Simulation summary

compound & case & functional & remark & result \\
\hline
amorphous In-Zn-O with In:Zn = 5:1 & O atom (bonded to 1 In and 3 Zn; 2.82 Å from the defect) at an O vacancy holding one H (charge +1; as H on metal; the missing O was bonded to 3 In; nearest metals In at 2.0 Å, In at 2.0 Å, In at 2.2 Å, Zn at 3.3 Å and In at 3.6 Å) & LAK on r2SCAN geometries & such values missed their lab check; a learned potential made the glass & ¹⁷O quadrupolar coupling constant C_Q -2.24 MHz \\
amorphous Ru37Ta37N26 with one added V atom & relaxed from the largest voids, site-averaged & r²SCAN & a learned potential made the glass & Bader charge of V at the transition state of the easiest hop 1.18 e; volume assigned to vanadium by Bader partitioning at the transition state of the lowest-activation-energy hop 9.8 Å3; V magnetic moment at the saddle point of the easiest hop 0.3 μ_B; nearest-neighbor distance of V at the saddle point of the lowest-barrier hop 1.94 Å \\
β-Si3N4(0001) with 6.0 OH and 6.0 NH per nm², after adsorbing 4.0 HCl per nm² & removal of one surface atom as SiCl4(g), 1.50 nm² cell & r2SCAN+rVV10 & not checked against measurements; a rebuilt layer, which a real surface needn't reach; an upper bound; the starting surface has a lower form & energy required for removal at the least strongly held site found, any ligands being taken from the surface 5.02 eV \\
Ta substituting for Al at the Σ3 (111)[1-10] symmetric tilt grain boundary in CsCl-type NiAl & 7.04 solute atoms per nm² & r²SCAN & - & minimum Ta–Ni separation 2.63 Å; minimum Ta–Al separation 2.99 Å; Q_Bader of solute Ta 1.29 e; change in grain boundary normal expansion with respect to the clean boundary 0.22 Å \\